Simulation summary

1. Ga$_4$Al$_2$As$_5$Sb (space group Pm): GFN1-xTB (tight binding) (remark: without LO-TO splitting) highest zone-center phonon 352 cm⁻¹
2. Li2CuBi (space group Fm-3m), at 12 GPa: PET-MAD-S 1.6 (machine-learned potential) (remark: without LO-TO splitting) highest zone-center phonon 425 cm⁻¹
3. InGa$_2$Al$_2$P$_5$ (space group Imm2): SevenNet-l3i5 (machine-learned potential) (remark: without LO-TO splitting) highest zone-center phonon 397 cm⁻¹
4. CdHgSTe (space group R3m), (0001) plane strained biaxially by +3%: DFT (r2SCAN) (remark: without LO-TO splitting) highest zone-center phonon 252 cm⁻¹
5. β-CoAl, (001) plane strained biaxially by -1%: EAM (force field) (remark: without LO-TO splitting) highest zone-center phonon 290 cm⁻¹
6. Hf$_3$Cr$_3$C$_4$ (space group P3m1): MACE-MPA-0 (machine-learned potential) (remark: without LO-TO splitting) highest zone-center phonon 556 cm⁻¹
7. In$_2$GeSiO$_7$ (space group Cm): SevenNet-l3i5 (machine-learned potential) (remark: without LO-TO splitting) highest zone-center phonon 1031 cm⁻¹
8. NiAs-type SnCu, -4.5% uniaxial strain parallel to [0001]: DFT (PBE) (remark: without LO-TO splitting) highest zone-center phonon 274 cm⁻¹